Simulation summary

We ran r²SCAN+rVV10 on an InSn$_{2}$Br$_{5}$(001) slab (space group No. 140) (remark: may be polar) and found that its surface energy γ is 0.36 J/m^2.

We ran r2SCAN on a SrSc$_{2}$F$_{8}$(100) slab (space group No. 12) and found that its surface energy γ is 0.49 J/m^2.

We ran r²SCAN+rVV10 on an Al$_{2}$SiTe(110) slab (space group No. 33) and found that its surface energy γ is 0.74 J/m^2.

We ran r2SCAN on the (14-50) surface of Li3CuF6 (space group R-3) and found that its surface energy γ is 0.50 J/m^2.

When a Na$_{2}$SnS$_{2}$(010) slab (space group No. 62) is calculated with r²SCAN+rVV10, the surface energy γ is 0.41 J/m^2.

We ran r2SCAN on the (110) surface of Ba3ZnO4 (space group Cmc21) and found that its surface energy γ is 0.49 J/m^2.

We ran r2SCAN on a sigma-phase Ta$_{2}$Al(201) slab and found that its surface energy γ is 2.72 J/m^2.

We ran r2SCAN on an YAlTeO$_{6}$(10$\bar{1}$0) slab (space group No. 163) and found that its surface energy γ is 1.42 J/m^2.

We ran PBEsol on a ScMo(211) slab (space group No. 221) and found that its surface energy γ is 0.46 J/m^2.

When the (10-11) surface of NaAsTe2 (space group R-3m) is calculated with r²SCAN+rVV10, the surface energy γ is 0.34 J/m^2.

We ran r2SCAN on a LiYSiO$_{4}$(011) slab (space group No. 14) and found that its surface energy γ is 0.99 J/m^2.

When the (21-30) surface of Mg6Se5S (space group P31m) is calculated with r2SCAN, the surface energy γ is 0.54 J/m^2.

We ran r2SCAN on an AgGe$_{2}$As$_{3}$(010) slab (space group No. 9) (remark: perhaps lowered by a distortion) and found that its surface energy γ is 0.57 J/m^2.

When the (100) surface of Cu2CdGeTe2S2 (space group C2) is calculated with r2SCAN (remark: may be polar), the surface energy γ is 0.77 J/m^2.

When the (10-1) surface of CdC2O4 (space group P21/c) is calculated with r²SCAN+rVV10, the surface energy γ is 0.49 J/m^2.

We ran r2SCAN on the (015) surface of Y2Si3 (space group Imm2) and found that its surface energy γ is 0.98 J/m^2.